DFT results

transition-state theory on r²SCAN+rVV10 run on β-Si3N4(0001) with a mixed termination of Si-H at 6.0 nm⁻² and NH at 6.0 nm⁻², reaction N-H* + Ru(tmm)(CO)3 → N-Ru(CO)3(tmm·H)* (Ru(tmm)(CO)3 = tricarbonyl(trimethylenemethane)ruthenium), at a gas pressure of 10 Pa, in a 1.50 nm² simulation cell (remark: this method missed its lab check on sticking probabilities; with estimated vibrations) finished: log10 of the prefactor of the reaction from the adsorbed state in s⁻¹ at 250 °C = 11.3, log10 of the rate constant from the adsorbed state in s⁻¹ at 250 °C = -16.4
optB88-vdW//r²SCAN+rVV10 run on bare Co(0001), bis(cyclopentadienyl)cobalt adsorbed on a full inhibitor layer of butanethiol (bound by BuSH → C4H9S* + ½ H2; 6.1 per nm²), 1.47 nm² cell (remark: not checked against measurements; its electronic state is in doubt) finished: molecular E_ads, negative for exothermic adsorption = -0.48 eV
optB88-vdW//r²SCAN+rVV10 run on wurtzite CoO(0001) with 5.7 bridging OH per nm² (a model of cobalt's native oxide), carrying the product of O-H* + Mo(NMe2)4 → O-Mo(NMe2)3* + HNMe2, reaction Mo(NMe2)3* + H2 → MoH(NMe2)2* + HNMe2, simulation cell cross-section 1.40 nm² (remark: not checked against measurements; its electronic state is in doubt; the precursor's own reaction is doubtful; the reference surface relaxed to a lower form; this method nearly closes the oxide's gap) finished: ΔE, separated reactants → separated products = 0.51 eV
transition-state theory on ωB97M-V//r²SCAN+rVV10 run on a-Al2O3 (7.2 OH/nm²), reaction O-H* + MoO2(acac)2 → O-MoO2(acac)* + Hacac (MoO2(acac)2 = bis(acetylacetonato)dioxomolybdenum) at a full inhibitor layer of bis(dimethylamino)dimethylsilane (bound by SiMe2(NMe2)2 + H* → SiC4H12N* + C2H7N; 1.8 per nm²), at a gas pressure of 10 Pa, in a 1.11 nm² simulation cell (remark: not checked against measurements; a higher saddle may lie on the way; an unconfirmed saddle; crowded by its periodic images; one patch of a glass that a learned potential made; the slab has a lower form; with estimated vibrations) finished: log10(r_net / s⁻¹) per site at 150 °C, competing reactions neglected = -4.7, log10(r_net / s⁻¹) per site at 250 °C, competing reactions neglected = -4.7, log10(r_net / s⁻¹) per site at 350 °C, competing reactions neglected = -4.7
transition-state theory on r²SCAN+rVV10 (no better than guessing on published processes) run on bare cubic TaN(100), distorted versus methylated amorphous SiO2 (a model of SiOCH), with 2.8 Si-CH3 and 1.4 OH per nm², initial uptake of bis(ethylcyclopentadienyl)ruthenium with no inhibitor, precursor at 10 Pa (remark: this method missed its lab check on sticking probabilities; first steps on ideal surfaces, not a film's selectivity; one patch of a glass that a learned potential made; the slab may have a lower form; this approach missed its lab check on selectivity; uptake on SiOCH may be too high; uptake on TaN(100) may be too high) finished: lg of the uptake rate on TaN(100) relative to that on SiOCH, at 250 °C = 15.9, lg of the uptake rate on TaN(100) relative to that on SiOCH, at 350 °C = 12.5
transition-state theory on HSE06-D3(BJ)//r²SCAN+rVV10 run on amorphous WO3 with 4.1 OH per nm² (a model of tungsten's native oxide), H2 adsorbed on a full inhibitor layer of ethanol (bound by EtOH + OH* → C2H5O* + H2O; 3.4 per nm²), 1.46 nm² cell (remark: r2SCAN+rVV10 missed its lab check on layers' densities and losses; one patch of a glass that a learned potential made) finished: E_a(molecular desorption, 250 °C) in the Arrhenius rate law = 0.03 eV, log10 of the first-order rate constant for molecular desorption in s⁻¹ at 150 °C = 12.3, log10 of the first-order rate constant for molecular desorption in s⁻¹ at 250 °C = 12.4, log10 of the first-order rate constant for molecular desorption in s⁻¹ at 350 °C = 12.4, log10 of the first-order rate constant for molecular desorption in s⁻¹ at 450 °C = 12.4
optB88-vdW//r²SCAN+rVV10 run on bare Cu(111), reaction Cu(hfac)2 → Cu(hfac)* + hfac* (Cu(hfac)2 = bis(hexafluoroacetylacetonato)copper) at a full inhibitor layer of aniline (bound by aniline → C6H6N* + ½ H2; 5.4 per nm²), less one molecule per cell,, 1.48 nm² cell (remark: not checked against measurements; a lower path may exist; crowded by its periodic images; from a constrained structure, not a true saddle; other bonds change too) finished: ΔE‡ (from the adsorbed state) = 5.27 eV
transition-state theory on r²SCAN+rVV10 run on a-HfO2 (6.7 OH/nm²), reaction Mo(PhEt)2 → Mo(PhEt)* + PhEt (Mo(PhEt)2 = bis(ethylbenzene)molybdenum), at a gas pressure of 10 Pa, in a 1.19 nm² simulation cell (remark: this method missed its lab check on sticking probabilities; a lower path may exist; an approximate top, which may be no true saddle; crowded by its periodic images; its electronic state is in doubt; one patch of a glass that a learned potential made; the saddle covers only part of the step; with estimated vibrations) finished: log10(r_net / s⁻¹) per site at 150 °C, competing reactions neglected = -12.7, log10(r_net / s⁻¹) per site at 250 °C, competing reactions neglected = -9.4, log10(r_net / s⁻¹) per site at 350 °C, competing reactions neglected = -8.2, log10(r_net / s⁻¹) per site at 450 °C, competing reactions neglected = -7.3